First-principles data

1. LiNbS3 in R3c, -3% biaxial strain in the (0001) plane: optB86b-vdW calculated minimum direct band gap 0.998 eV